DFT results

bare RuAl(110) surface, ordered monolayer of the thiol C2H6S (R-SH → RS* + ½ H2, R = ethyl), grafting density 3.19 molecules/nm², 2 per simulation cell / rev-vdW-DF2 (remark: r2SCAN+rVV10's magnetism here may be an artefact) / average number of molecule–surface bonds: 2 per molecule / mean S_ads–Ru_surf bond length: 2.35 angstrom
Ge(111):H (1 H per topmost Ge), ordered monolayer of the alkene C8H8 (Ge-H* + R-CH=CH2 → Ge-CH2CH2R*, R = phenyl), grafting density 4.81 molecules/nm², 2 per simulation cell / rev-vdW-DF2 / average number of molecule–surface bonds: 1 per molecule / mean C_ads–Ge_surf bond length: 2.00 angstrom
pristine Au(111), ordered monolayer of the phosphonic acid C2H7O3P (R-PO(OH)2 → RPO3H* + ½ H2, R = ethyl), grafting density 4.58 molecules/nm², 1 per simulation cell / rev-vdW-DF2 (remark: without the herringbone reconstruction) / average number of molecule–surface bonds: 2 per molecule / mean O_ads–Au_surf bond length: 2.27 angstrom
bare CoSi2(111), ending in a Si-Co-Si trilayer, ordered monolayer of the thiol C6H6S (R-SH → RS* + ½ H2, R = phenyl), grafting density 3.28 molecules/nm², 2 per simulation cell / rev-vdW-DF2 / average number of molecule–surface bonds: 2 per molecule / mean S_ads–Si_surf bond length: 2.24 angstrom / mean S_ads–Co_surf bond length: 2.33 angstrom
bare RuO$_2$(110) surface, ordered monolayer of the amine C6H7N (R-NH2 → RNH2*, R = phenyl), grafting density 3.4 molecules/nm², 2 per simulation cell / rev-vdW-DF2 (remark: r2SCAN+rVV10's magnetism here may be an artefact; without spin, though the layer may be magnetic) / average number of molecule–surface bonds: 1 per molecule / mean N_ads–Ru_surf bond length: 2.20 angstrom
bare monoclinic ZrO2(-111), ordered monolayer of the thiol C7H8S (R-SH → RS* + H*, R = benzyl, H* on a surface anion), 2.25 molecules per nm², 1 per cell / rev-vdW-DF2 / average number of molecule–surface bonds: 2 per molecule / mean S_ads–Zr_surf bond length: 2.75 angstrom
bare AlN(10$\bar{1}$0) surface, ordered monolayer of the sulfonic acid C6H6O3S (R-SO3H → RSO3* + H*, R = phenyl, H* on a surface anion), grafting density 2.59 molecules/nm², 2 per simulation cell / rev-vdW-DF2 / average number of molecule–surface bonds: 2 per molecule / mean O_ads–Al_surf bond length: 1.89 angstrom
bare NiAl(110) surface, ordered monolayer of C6H6O (R-OH → RO* + ½ H2, R = phenyl), grafting density 4.33 molecules/nm², 2 per simulation cell / rev-vdW-DF2 / average number of molecule–surface bonds: 2 per molecule / mean O_ads–Al_surf bond length: 1.96 angstrom
bare TiN(100), ordered monolayer of the sulfonic acid C6H6O3S (R-SO3H → RSO3* + ½ H2, R = phenyl), 3.74 molecules per nm², 1 per cell / rev-vdW-DF2 / average number of molecule–surface bonds: 2 per molecule / mean O_ads–Ti_surf bond length: 2.08 angstrom